DFT results

Crystal & Space group & System & Method & Density of states within about 0.4 eV of the Fermi level [states/eV per atom] \\
\hline
6R-CaSi2 & R-3m & Al substituting for Si (site 1 of 2), 6.25% Al & PBEsol & 0.204 \\